{"formula": "monoclinic ordered LiGa0.5Al0.5O2", "sg": "C2/m, #12", "case": "point defect Si_Ga, 1 of 4 replaced", "xc": "PET-OMat-S (machine-learned potential)", "substitutional energy [eV]": 0.05}
{"formula": "orthorhombic GaAl2As3", "sg": "Imm2, #44", "xc": "PBEsol", "mean atomic volume [Å^3/atom]": 23.0}
{"formula": "orthorhombic ordered Hf0.5Ti0.5N", "sg": "Pmmn, #59", "case": "(001) face, 12.5 Å thick", "xc": "PBE", "work function Φ [eV]": 3.59}
{"formula": "Cu3Au-type Sc3In", "case": "(111) face, 10.3 Å thick", "xc": "PBE", "work function Φ [eV]": 3.75}
{"formula": "monoclinic ordered PtS0.5SeTe0.5", "sg": "Cm, #8", "xc": "PET-MAD-S 1.6 (machine-learned potential)", "bulk modulus K [GPa]": 39}
{"formula": "monoclinic ZrVS2Se2", "sg": "Pm, #6", "case": "two-dimensional crystal, layer count 2", "xc": "PBE+D3(BJ)", "cleavage energy Ecl [J m-2]": 0.55}
{"formula": "rhombohedral ordered Sn0.2Si0.8C", "sg": "R3m, #160", "case": "neutral point defect Sn_Si (site 3 of 4), supercell size: 40 atoms", "xc": "HSE06@PBE", "calculated widest band gap in the vicinity of the Fermi level [eV]": 1.707, "calculated HOMO-LUMO gap [eV]": 1.707}
{"formula": "TaSi2", "case": "(0001)-oriented slab, roughly 9 Å in thickness, outermost Si sites occupied by Al", "xc": "revPBE", "density of states within about 0.2 eV of the Fermi energy [states/eV per atom]": 0.539}
{"formula": "tetragonal PbSnTe2", "sg": "P4/mmm, #123", "case": "(110) face, 16.2 Å thick", "xc": "RPBE", "conduction band minimum below the vacuum level [eV]": 3.69}
{"formula": "monoclinic ordered Hf0.25Zr0.25Ti0.5O2", "sg": "P2, #3", "xc": "PBE", "mean atomic volume [Å^3/atom]": 11.6}
{"formula": "TiSSe", "sg": "P63mc", "xc": "PBE+D3(BJ)", "density of states within about 0.2 eV of the Fermi energy [states/eV per atom]": 0.267}
{"formula": "HFeSe2", "sg": "Pnnm", "xc": "PBE", "net magnetization [μB/atom]": 0.23}
{"formula": "epsilon-Ag3Sn", "case": "(100) face, 7.2 Å thick", "xc": "PBE", "remark": "doubtful: it includes the strain energy of another functional's geometry", "surface energy γ [J m-2]": 0.52}
{"formula": "monoclinic Ag2SbPS6", "sg": "Cm, #8", "xc": "r²SCAN", "average nearest-neighbor distance around P (CN = 4) [Å]": 2.066, "average nearest-neighbor distance around Sb (CN = 4) [Å]": 2.383}
{"formula": "ilmenite CdSnO3", "xc": "PBEsol", "mean atomic volume [Å^3/atom]": 13.1}
{"formula": "rhombohedral ordered Mg0.5Zn0.5O", "sg": "R-3m, #166", "case": "(11-20) face, 9.0 Å thick", "xc": "PBEsol", "surface energy γ [J m-2]": 1.89}
{"formula": "2H-WSSe", "case": "two-dimensional crystal, layer count 2", "xc": "GLLB-SC", "remark": "doubtful", "CBM effective mass [mₑ]": 0.62}
{"formula": "orthorhombic PtSi", "sg": "Pnma, #62", "case": "point defect Zn_Pt, 1 of 16 replaced", "xc": "PBEsol", "density of states within about 0.4 eV of the Fermi energy [states/eV per atom]": 0.272}
{"formula": "orthorhombic Mg3NP", "sg": "Pnma, #62", "xc": "PBE", "lattice parameter a [Å]": 5.923, "unit cell dimension b [Å]": 8.366, "unit cell dimension c [Å]": 5.930, "density ρ [g/cm3]": 2.665, "mean nearest-neighbor separation [Å]": 2.228, "smallest interatomic separation [Å]": 2.123}
{"formula": "beta-PtI2", "case": "(001) face, 13.6 Å thick", "xc": "PBEsol", "valence band maximum below the vacuum level [eV]": 5.78}
{"formula": "orthorhombic MgHfB4", "sg": "Pmmm, #47", "case": "point defect Ag_Mg, 1 of 4 replaced", "xc": "r²SCAN", "lattice parameter a [Å]": 3.123, "unit cell dimension b [Å]": 3.507, "unit cell dimension c [Å]": 5.355, "⟨dNN⟩ (dopant site, 12-fold coordination) [Å]": 2.558, "ΔV_atom/V_atom [%]": 0.776}
{"formula": "rhombohedral NiPt", "sg": "R-3m, #166", "case": "(11-20) face, 9.4 Å thick", "xc": "PBEsol", "density of states within about 0.2 eV of the Fermi energy [states/eV per atom]": 1.597, "spin polarization around the Fermi energy [%]": -60.59, "largest on-site spin moment [μB]": 0.887}
{"formula": "L12 NiAu3", "sg": "Pm-3m, #221", "xc": "EAM (force field)", "mean atomic volume [Å^3/atom]": 15.6}
{"formula": "AgAl", "case": "(11-20)-oriented slab, thickness t ≈ 9 Å", "xc": "PBE+D3(BJ)", "work function Φ [eV]": 4.06}
{"formula": "cubic ordered CsIn0.5Al0.5Cl3", "sg": "Fm-3m, #225", "xc": "PBE", "calculated band gap [eV]": 2.97}
{"formula": "tetragonal ordered Hf0.5Zr0.5Al3", "sg": "I4mm, #107", "case": "(100) face, 9.9 Å thick", "xc": "PBEsol", "mean nearest-neighbor separation [Å]": 2.811, "slab thickness between the outermost nuclei [Å]": 8.301, "smallest interatomic separation [Å]": 2.774}
{"formula": "SnBiSbTe4", "sg": "R3m", "case": "sheet, 2 layers", "xc": "HSE06", "calculated minimum vertical band gap [eV]": 0.703}
{"formula": "1T-SnSSe", "xc": "LDA", "direction-averaged hole mass mh (harmonic mean) [mₑ]": 0.661}
{"formula": "Ti4CoAlN2", "sg": "P-6m2", "case": "(11-20) surface, 7.3 Å film", "xc": "PBEsol", "surface energy γ [J m-2]": 2.31}
{"formula": "W2MoS3Se3", "case": "sheet", "xc": "HSE06", "remark": "doubtful", "valence band maximum below the vacuum level [eV]": 5.70}
{"formula": "rhombohedral ordered Cd0.2Zn0.8S", "sg": "R3m, #160", "xc": "PET-OMAD-S+D3(BJ) (machine-learned potential)", "E_f [eV per atom]": -0.81}
{"formula": "tetragonal ordered In0.5Ga0.5N", "sg": "P-4m2, #115", "xc": "PBE", "density ρ [g/cm3]": 6.418, "mean nearest-neighbor separation [Å]": 2.037, "average nearest-neighbor distance around Ga (CN = 4) [Å]": 1.997, "average nearest-neighbor distance around In (CN = 4) [Å]": 2.159}